Calculated properties

## B2 In1 Mg2 Rh5 [P4/mbm]
r2SCAN results
average QTAIM atomic volume of Mg: 5.6 Å³
average QTAIM atomic volume of Rh: 18.8 Å³
average QTAIM atomic volume of In: 15.0 Å³
average QTAIM atomic volume of B: 7.3 Å³

## Ba2 Eu1 O6 U1 [P21/c]
r2SCAN results
average QTAIM atomic volume of Ba: 24.2 Å³
average QTAIM atomic volume of Eu: 15.8 Å³
average QTAIM atomic volume of U: 14.7 Å³
average QTAIM atomic volume of O: 15.2 Å³